crystal  space group  method  result
In2Zn3N4  #160  r²SCAN  atomic volume 14.2 Å³/atom
Ca5CAs2  #2  r²SCAN+rVV10  largest atom-resolved magnetic moment 0.10 μB; saturation magnetisation μ_0M_s 0.00 T